Computed values

PbC12N4H10Cl2 (P-1) was studied in HSE06, where its computed band gap equals 2.81 eV.